Computed values

Zn substituting for Ga in LaCo3Ga2 (P6/mmm) (1 in 12) was studied in DFT (r2SCAN), where its lattice parameter a equals 8.949 Å, its unit cell dimension c equals 4.049 Å, its mean distance between the dopant and its 6 nearest neighbours equals 2.554 Å and its ΔV_atom/V_atom equals 0.354 %.
RhPb2 (I4/mcm) was studied in DFT (r2SCAN), where its lattice parameter a equals 6.728 Å, its unit cell dimension c equals 5.876 Å, its density equals 12.92 g/cm3, its mean nearest-neighbor separation equals 2.909 Å and its average bond length from Pb to its 15 closest atoms equals 3.362 Å. Measurements on it find a = 6.65, c = 5.85 Å (CuAl2 type (C16)).
A neutral O vacancy (site 1 of 2) in Ba2CuBiO6 (I4/mmm) (40-atom cell, from the pure elements) was studied in DFT (PBEsol), where its E_form equals 0.49 eV.
Neutral molybdenum on the nickel site (Mo_Ni) in MoPtNi4 (F-43m) (24-atom supercell) was studied in DFT (PBEsol), where its average DOS within approximately ±0.4 eV of the Fermi level equals 0.968 states/eV per atom.